1. YSeS [P2_1/c]: HSE06 hybrid DFT computed bandgap energy 0.00 eV